As33Ga38 (P31m), (10-10) facet | RPBE (remark: relaxed again to a volume 9% larger than its try's) | E_ads(H) from RPBE -0.12 eV
MoSi63 (P-43m) | r2SCAN meta-GGA | E_f 0.0 eV atom⁻¹
Nb3F7 (I4/mmm) | HSE06 hybrid DFT | calculated smallest direct gap 1.78 eV | calculated band gap including spin-orbit coupling 1.71 eV
SrY3Si4 (Cmcm) | r2SCAN+rVV10 | atomic volume 23 Å³ per atom
GaSc3Si2TeZr (Cmcm) | r2SCAN+rVV10 | ΔE vs. competing phases 30 meV atom⁻¹ | cohesive energy of the solid 5.19 eV atom⁻¹
Ca3OSi (Pnma), lanthanum-for-calcium substitution (LaCa) | a hydrogen-like model (on r2SCAN's band mass) (remark: a hydrogen-like estimate) | depth of the deepest CTL from the closest band edge (HSE06 hybrid functional) 0.00 eV | ionisation energy of the La donor (E_CBM − E_D) from HSE06 0.00 eV
silver dithionate (P321), (11-20) facet | r2SCAN+rVV10 | surface energy σ 0.3 J m-2
CaSn2Te3 (Immm) | r2SCANh | atomic volume 33 Å³ per atom
Ba6Ge14Si9TeO54 (P3) | HSE06 hybrid DFT | calculated band gap 3.5 eV
Ba4Bi3O12Re (R3c) | r2SCAN meta-GGA | net spin moment 0.0 μ_B/atom
Ag6Ba2Cd8Pt3 (R-3m), (02-21) facet | r2SCAN meta-GGA | electron work function 3.6 eV
Na3LuY2(P2S6)3 (P-1) | r2SCAN+rVV10 | atomic volume 22 Å³ per atom
NNi2V3W (Fd-3m) | r2SCAN meta-GGA | net spin moment 0.0 μ_B/atom
AgVMoS4 (Cmcm) | r2SCAN+rVV10 | E_f -0.8 eV atom⁻¹
mercury telluride (F-43m) | DFT-LDA | net spin moment 0.0 μ_B/atom
rock-salt barium oxide, cesium-for-barium substitution (CsBa) | the study of a defect (r2SCAN, against HSE06's band edges, with one trapped carrier's self-interaction removed) | E_form (mid-gap Fermi level, growth conditions favoring the defect) -0.10 eV
Al6As11In6Sb (P2221), interstitial hydrogen atom (H_i) | r2SCAN+rVV10, against HSE06's band edges | deepest defect level measured from the nearest band edge 0.36 eV | donor CTL below the CB minimum 0.72 eV | acceptor ionization energy 0.36 eV | defect formation energy of interstitial hydrogen in the +1 charge state for E_F at the top of the valence band 1.50 eV
MoNi2Ta3 (Fmm2), (001) facet, nonmagnetic calculation | r2SCAN meta-GGA | surface energy σ 2.9 J m-2
CdLiNaSe4Si (Pc) | HSE06+D3 | calculated smallest direct gap 2.79 eV | calculated band gap including spin-orbit coupling 2.78 eV | density ρ 4.09 g/cc | ΔE vs. competing phases 38 meV atom⁻¹
Sn3Y3Zr2 (P63/mcm) | r2SCAN meta-GGA | G 53 GPa | Young's modulus of elasticity 132 GPa
O20Pb19Sn (P4) | r2SCAN meta-GGA | density ρ 8.58 g/cc | ΔE vs. competing phases 11 meV atom⁻¹ | cohesive energy of the solid 4.07 eV atom⁻¹
CdK2Te2 (Ibam), (130) facet | r2SCAN+rVV10 | surface energy σ 0.3 J m-2
CdGaGeY (P-3m1) | r2SCAN meta-GGA | E_f -0.5 eV atom⁻¹
Na2Li3Fe5O10 (P21/m) | r2SCAN+U+rVV10 | E_f -1.9 eV atom⁻¹